DFT results

DFT (r2SCAN) gives Ti6CN2 [P42/mnm, #136] a volume-normalized absorption cross section of a small nanosphere in water (400–700 nm) of 15 μm²/μm³ and a volume-normalized absorption cross section of a small nanosphere in water (700–1350 nm) of 6.4 μm²/μm³.

DFT (r2SCAN) gives Ag4Ca2SrBa [R-3m, #166] a volume-normalized absorption cross section of a small nanosphere in water (400–700 nm) of 29 μm²/μm³ and a volume-normalized absorption cross section of a small nanosphere in water (700–1350 nm) of 13 μm²/μm³.